Calculated properties

amorphous Ga-Zn oxide (Ga:Zn = 1:2), Zn atom (bonded to 4 O; 3.88 Å from the defect) at an O vacancy with one H 4.0 Å away (charge -1; as H on metal; the missing O was bonded to 1 Ga and 2 Zn; the metals nearest to the vacant site are Zn at 1.4 Å, Zn at 1.7 Å, Ga at 2.1 Å, Ga at 3.1 Å and Zn at 3.2 Å)
functional: DFT-r2SCAN
remark: not checked against measurements; a learned potential made the glass; metals trap two of the electrons, and in HSE06 such forms are almost never as stable as charge +1; without the cell's charged background, about 0.2 eV higher per unit of positive charge; with the core hole its sign may differ
initial-state Zn 1s binding energy relative to the average for zinc in the defect-free film: 0.56 eV
Zn 1s binding energy shift in the initial-state approximation, relative to the same atom without the defect: 0.09 eV

β-Si<sub>3</sub>N<sub>4</sub>(0001) covered with NH<sub>2</sub> (6.0 nm⁻²) and NH (6.0 nm⁻²), band of the wag of NH2 bonded to Hf and Si (mixed with the Si-N stretch of NH2 bonded to Hf and Si; the 4th highest in wavenumber of 4 such; one mode per cell) at the reacting site after the step N-H* + HfI4 → N-HfI3* + HI, 1.5 nm² per periodic cell
functional: DFT-PBEsol
remark: not checked against measurements; the product may have lower forms; less sure, as it couples to atoms that were held; rough, from few k-points
total in-plane IR intensity per cell (both components added): 66 km/mol

gas-phase protolytic release of EtCpH from (EtCp)Rh(CO)2 by HCOOH, leaving Rh(HCOO)(CO)<sub>2</sub>, EtCpH: 1-ethylcyclopentadiene
functional: r²SCAN-D4//ωB97X-D3(BJ)
remark: the same calculation in ωB97M-V missed its lab check on activation energies; the saddle lies below the separated products; part of the path wasn't followed, so the barrier may be higher
enthalpy barrier at 298 K with respect to the free reactants on the singlet potential energy surface: 63.3 kJ/mol

In-Ga-Zn oxide (amorphous, 5:1:3 metal atomic ratio), O atom (bonded to 1 In, 1 Ga and 2 Zn; 2.53 Å from the defect) at an O vacancy with one H 2.4 Å away (charge -1; as H on metal; the missing O was bonded to 2 In, 1 Ga and 1 Zn; the metals nearest to the vacant site are In at 1.5 Å, In at 1.8 Å, Zn at 2.6 Å, Ga at 2.9 Å and Zn at 3.7 Å)
functional: DFT-r2SCAN
remark: not checked against measurements; a learned potential made the glass; it may ionize in a larger cell; metals trap two of the electrons, and in HSE06 such forms are almost never as stable as charge +1; without the cell's charged background, about 0.2 eV higher per unit of positive charge; with the core hole its sign may differ
initial-state O 1s binding energy relative to the average for oxygen in the defect-free film: 0.00 eV
O 1s binding energy shift in the initial-state approximation, relative to the same atom without the defect: -0.27 eV

IrCl(CO)<sub>3</sub> adsorbed on (110)-oriented, Al/Ir-terminated IrAl after prior adsorption of 7.8 H atoms per nm², slab cell with a surface area of 1.02 nm²
functional: rev-vdW-DF2
remark: this method missed its lab check on clean surfaces; a bond is so stretched that an adsorbate may be little more than its pieces; an adsorbed state may be short-lived; it may split as it lands
change in adsorption energy relative to the clean surface (positive = weaker binding): -0.03 eV

transition state of the gas-phase abstraction W((CH3)3CN)2(N(CH3)2)2 + CH3 → W(CH3C(CH2)(CH3)N)((CH3)3CN)(N(CH3)2)2 + CH4, doublet pathway
functional: ωB97X-D3(BJ)
absolute frequency of the imaginary mode: 1860 cm-1
q<sub>Hirshfeld</sub> (first reactant fragment): 0.03 e
N<sub>α</sub> − N<sub>β</sub> on the first reactant fragment: 0.52

diamond cubic Si, substitutional bismuth atom complexed with a substitutional zinc atom (Bi<sub>Si</sub>–Zn<sub>Si</sub>), q = 0, S = 1/2, approximate Cs symmetry
functional: DD-PBE0 on HSE06 geometries
remark: probably depends on the cell's size
N↑ − N↓ summed over all Bi atoms: 0.01 electrons
N↑ − N↓ summed over all Si atoms: 0.90 electrons
N↑ − N↓ summed over all Zn atoms: 0.10 electrons

(-111) surface of monoclinic HfO<sub>2</sub>, originally clean, then Br-substituted (O replaced by 2 Br, 3.1 per nm²), recoil ejection of Hf from the surface, kick along the outward normal to the Hf atom, which has 5 Hf-O and 2 Hf-Br bonds to the surface and lies 2.43 Å below the highest atom, 1.31 nm² cell at 0 K, one trajectory after a recoil of 18.24 eV, the departing fragment being the kicked atoms with any ligands that hung on them, less any that have broken away
functional: r²SCAN molecular dynamics
remark: may be off, as the trajectory didn't conserve energy well
maximum decelerating force on the outgoing fragment: 8.99 eV/Å
height gained by the departing fragment at the maximum pull-back force: 1.02 Å

added B atom in a-NbN, geometry-optimized from the largest cavities, site average
functional: RPBE on r²SCAN geometries
remark: the same calculation in r2SCAN missed its lab check; a learned potential made the glass; single hops understate the barrier to diffusion
minimum single-hop barrier: 1.16 eV
solution energy at the saddle point of the lowest-barrier hop, relative to bulk B: 1.57 eV

(01-12) InF<sub>3</sub>, reaction In(OiPr)2* + F* → In vacancy + InF(OiPr)2(g) at a top In atom (originally bonded to 6 F), 1.17 nm² slab cell
functional: r²SCAN+rVV10
remark: not checked against measurements; a state may be metastable
desorption energy (E<sub>des</sub>) of the etch product: 5.32 eV

fluorinated α-Al2O3(0001), with 5.1 terminal F and 5.1 bridging F per nm², recoil ejection of Al from the surface, kick along the outward normal to the Al atom, which has 5 Al-O and 1 Al-F bonds to the surface and lies 3.24 Å below the highest atom, 1.37 nm² cell at 0 K
functional: DFT-r2SCAN
remark: not checked against measurements
energy cost of removing a neutral aluminum atom with all atomic positions fixed: 16.67 eV

(101) surface of α-cristobalite SiO<sub>2</sub> with 4.9 Q³ silanols/nm², band of the Hf-O stretch of OH bonded to Hf (mixed with the motion of the slab's own bonds; the highest in wavenumber of 3 such; one mode per cell) at the reacting site before the step Hf-O-H* + ZnEt2 → Hf-O-ZnEt* + C2H6 (earlier: HfCl4 binds at O-H and loses Cl as HCl, then H2O replaces the grafted group's Cl with OH, releasing HCl (three times)), 1.6 nm² per periodic cell
functional: rev-vdW-DF2
mean bond distance of the stretching bonds: 1.925 Å

indium zinc oxide (amorphous, 2 In per 1 Zn), In atom (bonded to 6 O; to 5 O without the defect; 3.80 Å from the defect) at interstitial H (charge +1; as a hydroxyl; nearest metals Zn at 2.3 Å, Zn at 2.4 Å, In at 2.7 Å, Zn at 2.9 Å and In at 2.9 Å)
functional: HSE06 on r²SCAN geometries
remark: such values missed their lab check, which had only other elements; a learned potential made the glass
C_Q (e²qQ/h) of ¹¹⁵In: 269 MHz

clean CoO(100) slab, reaction Co* + WCl6(g) → [1 W in Co's place, with 4 Cl adsorbed]* + CoCl2(g) at a top Co atom (originally bonded to 5 O), 1.42 nm² slab cell
functional: rev-vdW-DF2//r²SCAN+rVV10
remark: not checked against measurements; its electronic state is in doubt
reaction energy of the conversion: -3.89 eV

monoclinic ZrO2 (space group P21/c), Nb on Zr's site next to Sr on Zr's site, charge -2, spin 1/2, about C1 symmetry, nucleus: O with 1 Nb at 1.94 Å, 1 Zr at 1.99 Å and 1 Sr at 2.29 Å, 1.94 Å from the atom with the most spin
functional: DD-PBE0 on HSE06 geometries
isotropic hyperfine parameter a for ¹⁷O: 2.28 MHz
¹⁷O dipolar hyperfine coupling T (A∥ = a<sub>iso</sub> + 2T): -1.89 MHz
¹⁷O NQCC: 2.38 MHz
net unpaired spin inside the atomic Voronoi polyhedron: 0.008 electrons

the gas-phase protolysis Mo(CH3O)2F4 + CH3OH → Mo(CH3O)3F3 + HF
functional: PBE0-D3(BJ)//ωB97X-D3(BJ) (ωB97X-V for some structures)
remark: the same calculation in ωB97M-V missed its lab check on transition metals' reaction enthalpies
ΔH of reaction at 298 K: 1.5 kJ/mol

interstitial O atom in the vicinity of the a-HfO<sub>2</sub>/a-InGaZn<sub>4</sub>O<sub>7</sub> interface, 4.3 Å from interface 1 in a-HfO<sub>2</sub>, coordinated by 2 Hf and 1 O in the +2 charge state and by 3 Hf in the -2 charge state
functional: DFT-r2SCAN
remark: one site in one model; one charge is only metastable; not converged with the cell's size; the same calculation in HSE06 missed its lab check
E(0/-1) − E<sub>V</sub>, with E<sub>V</sub> of amorphous InGaZn<sub>4</sub>O<sub>7</sub>: 1.48 eV

Si(OSiH<sub>3</sub>)<sub>2</sub>Cl–OSiH<sub>3</sub> + H2O (aqueous Si–O cleavage assisted by H<sub>3</sub>PO<sub>4</sub>, SiO<sub>2</sub> cluster model), 3 additional explicit H₂O, etchant at 1 mol L⁻¹, associative reaction path
functional: ωB97M-V/SMD//B3LYP-D4
remark: this method missed its lab check; a structure keeps a stray imaginary mode
largest free energy barrier at 25 °C measured from the reactants or any preceding minimum: 70.5 kJ/mol
log10 k (Eyring, per bond, k in s⁻¹, 25 °C, 1 M etchant): 0.4
decimal logarithm of the second-order Eyring rate coefficient per bond in dm³ mol⁻¹ s⁻¹ at 25 °C and infinite dilution: 0.4

indium gallium oxide (amorphous, 2 In per 1 Ga), Ga atom (neighbours O at 1.83, 1.86, 1.88, 1.98 and 2.28 Å; nearest metal Ga at 2.88 Å; 2.76 Å from the defect) at interstitial H (charge +1; as a hydroxyl; nearest metals Ga at 2.4 Å, In at 2.6 Å, Ga at 2.7 Å, In at 2.7 Å and Ga at 2.8 Å)
functional: HSE06 on r²SCAN geometries
remark: such values missed their lab check; a learned potential made the glass
⁷¹Ga quadrupole coupling C_Q (eQV_zz/h): 22.5 MHz
quadrupolar asymmetry parameter η<sub>Q</sub>: 0.67

anatase TiO<sub>2</sub>(001) without adsorbates, etch step *TiCl3 + HCl(g) → *TiCl3-Cl + H (on 1 Cl) (HCl splitting its H-Cl bond; once the site has reacted with 3 HCl), 1.28 nm² slab cell
functional: RPBE//r²SCAN+rVV10
remark: not checked against measurements; a barrierless path may exist; a higher saddle may lie on the way; the saddle covers only a later part of the step; the surface is metastable, as it has a lower form
barrier height measured from the adsorbed state: -0.03 eV
transition-state energy relative to the separated reactants: 0.12 eV
maximum energy climb along the reaction path, from any state to a later one: 0.15 eV

AlAs:C (F-43m, N_C = 6.8×10²⁰ cm⁻³, 3.12% of Al sites), periodic neutral impurities, r2SCAN lattice of the undoped host, spin-orbit coupling neglected
functional: LAK on r²SCAN geometries
remark: not checked against measurements
calculated average energy above E<sub>v</sub> of the dopant-induced gap band in the minority-spin channel: 1.68 eV
calculated minority-spin in-gap impurity band minimum (energy above the VBM): 1.34 eV
calculated top of the minority-spin in-gap impurity band relative to the VBM: 1.77 eV
occupancy of the minority-spin in-gap impurity band: 3 %
C contribution to the minority-spin impurity band in the band gap: 23 %
fraction of the minority-spin in-gap impurity band localized on the nearest neighbors of C: 40 %

zinc blende GaAs, substitutional oxygen impurity at the arsenic site complexed with interstitial hydrogen (O<sub>As</sub>–H<sub>i</sub>), total magnetic moment 0 μB for q = +2 and 1 μB for q = +1
functional: HISS
remark: one charge is never the lowest (negative U); one vibration describes it poorly; such barriers missed their lab check, and real ones can be far lower
classical hole-capture energy barrier from the crossing of the configuration-coordinate curves, initial charge +1: 0.02 eV
hole capture barrier from Marcus theory (initial charge state +1): 0.01 eV

Al(CH<sub>3</sub>) adlayer on the Al/Ru-terminated RuAl(110) surface, slab cell with a surface area of 1.01 nm²
functional: r²SCAN+rVV10//rev-vdW-DF2
remark: not checked against measurements; lies above a mixture of thinner and denser layers in rev-vdW-DF2; the slab's lower magnetic state isn't used
adsorbate formation energy averaged over the layer, 2.0 nm⁻², with chemical potentials set by Al(s), CH<sub>4</sub>(g) and H<sub>2</sub>(g): -1.21 eV
adsorbate formation energy averaged over the layer, 3.9 nm⁻², with chemical potentials set by Al(s), CH<sub>4</sub>(g) and H<sub>2</sub>(g): -1.32 eV
adsorbate formation energy averaged over the layer, 5.9 nm⁻², with chemical potentials set by Al(s), CH<sub>4</sub>(g) and H<sub>2</sub>(g): -1.34 eV

rutile-type TiO<sub>2</sub> with 2 Sc and 1 W substituted on the Ti sublattice per 16-formula-unit cell, minimum-energy configuration among those examined, no residual stress, sp. gr. Cm, rutile parent-cell axes (a ≤ b)
functional: DFT (LDA)
remark: not checked against measurements; the rutile cell can't hold a distortion that may lower it; functionals disagree on how polar it is; undoped rutile TiO2 comes out much too soft; includes local shifts around the defects
mean Ti polar displacement along the a axis: 0.013 Å
mean Ti polar displacement ⟨u<sub>b</sub>⟩: 0.013 Å
mean polar displacement Δ_Ti along c: 0.012 Å